Computed values

rev-vdW-DF2 predicts that Ta(CH3OH)(NH) adsorbed on the N-terminated (10-11) surface of ε-TaN has a shortest bond from adsorbate Ta to surface N of 2.09 Å, a shortest bond from adsorbate Ta to surface Ta of 2.69 Å, a shortest bond from adsorbate N to surface Ta of 2.17 Å, a C-H bond length within the adsorbate of 1.10 Å, a Ta-O bond length within the adsorbate of 2.18 Å and a C-O bond length within the adsorbate of 1.45 Å.
r²SCAN+rVV10//rev-vdW-DF2 predicts that the reaction HCOOH* → CHOH* + O* on Ru(0001) precovered with 1.9 (EtCp) per nm² (1.59 nm² cell) (remark: not checked against measurements; an adsorbed state may be short-lived) has a reaction energy (each species adsorbed separately) of -0.65 eV.
LAK on r²SCAN geometries predicts that an O atom (bonded to 2 Ga and 1 Zn; 2.23 Å from the defect) at interstitial H (charge -1; as H on metal; nearest metals Zn at 1.8 Å, In at 1.8 Å, Ga at 2.5 Å, Ga at 3.1 Å and In at 3.2 Å) in amorphous In-Ga-Zn oxide (In:Ga:Zn = 2:2:1) (remark: such values missed their lab check; a learned potential made the glass; usually not the lowest form at this charge) has a quadrupole coupling C_Q of ¹⁷O of 5.27 MHz.
r2SCAN predicts that Ba3Sn5 (Cmcm) (r2SCAN structure, axes b < a < c) has a ballistic conductance per area (across the (001) plane) of 0.200 ×10¹⁵ S/m², a ballistic conductance per area (across the (100) plane) of 0.161 ×10¹⁵ S/m², a ballistic conductance per area (across the (010) plane) of 0.188 ×10¹⁵ S/m², a ballistic conductance per area (across the (110) plane) of 0.183 ×10¹⁵ S/m², a ballistic conductance per area (across the (101) plane) of 0.182 ×10¹⁵ S/m² and a ballistic conductance per area (across the (011) plane) of 0.197 ×10¹⁵ S/m².
r²SCAN ΔSCF on r²SCAN+rVV10 geometries predicts that a C atom (in C13H17HfO4; bonded to H, 2 C and Hf; C-C 1.41 to 1.42 Å, C-Hf 2.53 Å; one of 4 alike) of the adsorbed product of the step O-Hf(MeCp)2(OMe)* + O3 → O-Hf(MeCp)(OMe)(MeCpO3)* (earlier: Hf(MeCp)2Me(OMe) binds at O-H and loses Me as CH4) on SiO2(101) (α-cristobalite, single SiOH: 4.9 nm⁻²) (adsorbate coverage of 0.61 per nm²) (remark: its lab check passed, but had no case like this; the product may have lower forms) has a core-level C 1s binding energy (from the vacuum level of the adsorbate-free surface, calibrated to one measured line) of 290.29 eV.
r²SCAN+rVV10 gives EtSH adsorbed on hydroxylated α-Al2O3(0001), with 15.3 bridging OH per nm² (associative (non-dissociative) adsorption at 0.73 nm⁻²) a net Bader charge on the adsorbate of 0.00 e and a vacuum level shift on adsorption of 0.50 eV.
r²SCAN on r²SCAN+rVV10 geometries gives a free-standing (110) film of 6 cation layers cut from tetragonal (P42/nmc) HfO2 (indexed on a 3.6 × 3.6 × 5.2 Å cell, with 2 NH3 taken up on each face per 26 Å² cell) (remark: not checked against measurements; the film left that phase as it relaxed, and what it became depends on the search; the phase may yet survive in DFT; sensitive to the arrangement of H) a magnitude of the difference between its faces' vacuum levels of 0.00 eV.
ωB97M-V//ωB97X-D3(BJ) predicts that the gas-phase dissociative ionization e⁻ + Pt(CO)3(NH3) → Pt(CO)2(NH3)⁺ + CO + 2 e⁻ (remark: not checked against measurements; far from the other functionals) has a thermochemical threshold energy at 0 K of 7.96 eV.
ωB97M-V//r²SCAN+rVV10 predicts that the reaction C2H4(g) → C2H4* (addition to dangling bonds; one C atom bonds to each site) at two neighbouring top atoms (bare C and bare C) on otherwise H-covered 4H-SiC(000-1) (lateral cell area of 0.98 nm²) (remark: r2SCAN+rVV10 missed its lab check on barriers; a spin crossing wasn't calculated; its electronic state is in doubt) has a transition-state energy (relative to the separated reactants) of -0.18 eV and a reverse barrier of 3.87 eV.
HSE06 on r²SCAN geometries gives an O atom (bonded to 2 In and 1 Ga; to 3 In and 1 Ga without the defect; 3.92 Å from the defect) at an O vacancy (charge +2; the missing O was bonded to 4 In; nearest metals In at 2.1 Å, In at 2.2 Å, In at 2.5 Å, In at 2.7 Å and Ga at 3.7 Å) in a-InGaO (In:Ga = 1:1) (remark: such values missed their lab check; a learned potential made the glass) a quadrupole coupling C_Q of ¹⁷O of 3.77 MHz.
rev-vdW-DF2//r²SCAN+rVV10 gives the reaction H* + H* → H2(g) (recombinative desorption) at two bonded surface atoms (Ge-H and Sn-H) on Ge(110):H (lateral cell area of 1.36 nm²) (remark: not checked against measurements; the surface rearranged as it relaxed) a reaction energy (to the separated products) of 0.52 eV, a reaction energy (to the adsorbed products, before desorption) of 0.47 eV and a desorption energy of the gaseous product of 0.05 eV.
PBE0-D3(BJ)//ωB97X-D3(BJ) predicts that gaseous Mo(MeCp)(CO)2⁻ (singlet, anion of: dicarbonyl(methylcyclopentadienyl)molybdenum) has an electronic energy of the triplet relative to the singlet of 0.17 eV.
ωB97M-V without VV10//ωB97X-D3(BJ) predicts that gaseous MoCp(CO)2 (name: dicarbonyl(cyclopentadienyl)molybdenum) has a dipole moment of 3.87 D.
HSE06 at r²SCAN's lattice gives a pair made of substitutional C on the O site and substitutional Zn on the In site in bixbyite indium sesquioxide (charge +3, C1 symmetry, local vibrational mode: the 3rd highest of 3, mainly a stretch of Zn-C) (remark: its lab check passed, but had no case like this) a harmonic wavenumber of 788 cm-1.
PBE0-D3(BJ)//ωB97X-D3(BJ) gives an intermediate in the gas-phase ligand-exchange reaction Ni(CH2CHCH2)2 + Al(CH3)3 → Ni(CH2CHCH2)(CH3) + Al(CH2CHCH2)(CH3)2 (2S+1 = 1, both reactant-side and product-side bonds present) (remark: not checked against measurements) an enthalpy at 298 K relative to the separated reactants of -32.1 kJ/mol.
PBEsol gives the surface step with line direction [1-10] on the (110) plane of ruthenium monoaluminide (Pm-3m) (single-height unreconstructed steps separated by 6.0 Å terraces on (2 2 -1), edge termination ranked second in stability by PBEsol at the centre of the chemical potential window, lowest coordination number 7 on Ru, 0.5 Al atoms missing per period with respect to bulk and terraces, evaluated at the Ru site having 7 neighbours out to 3.09 Å) an outward displacement from the bulk site (normal to the vicinal surface) of -0.33 Å, a mean change in its bond lengths from the bulk of -5.6 % and a centre of its occupied d states (relative to the Fermi level) of -1.97 eV.